HfRu2Sb2 (No. 139) / MS-PBEl / density of states within about 0.2 eV of the Fermi energy 0.451 states/eV per atom
FePtCoNi5 (No. 123) / DFT-HSE06 / density of states within about 0.2 eV of the Fermi energy 0.342 states/eV per atom / spin polarisation in the vicinity of the Fermi level -55.08 % / maximum atom-resolved spin moment 3.452 μB
ZrInSi2 (No. 123) / optB88-vdW / density of states within about 0.2 eV of the Fermi energy 0.607 states/eV per atom
Ag2ZnGa (No. 65) / DFT-PBEsol / density of states within about 0.2 eV of the Fermi energy 0.269 states/eV per atom / ⟨v_F⟩ 10.17 10⁵ m/s / G_Hill 17.45 GPa / isotropic Young's modulus in the Voigt–Reuss–Hill (VRH) scheme 49.48 GPa / Poisson's ratio from the Hill-averaged bulk and shear moduli 0.418 / longitudinal sound velocity v_l (polycrystalline) 3.660 km/s
ordered BaGa0.5Al0.5 (No. 160), +4.5% biaxial strain parallel to (0001) / DFT-PBEsol / density of states within about 0.2 eV of the Fermi energy 0.822 states/eV per atom / energy relative to the unstrained structure 30.29 meV/atom / mean in-plane stress (negative in compression) 2.525 GPa
Hf2Pt3 (I4/mmm) / DFT-HSE06 / density of states within about 0.2 eV of the Fermi energy 0.355 states/eV per atom
YNb2Ru3 (P4/mmm) / DFT-HSE06 / density of states within about 0.2 eV of the Fermi energy 0.704 states/eV per atom
PdSn2 (No. 225) / r²SCAN+SOC / density of states within about 0.2 eV of the Fermi energy 0.370 states/eV per atom / ⟨v_F⟩ 9.819 10⁵ m/s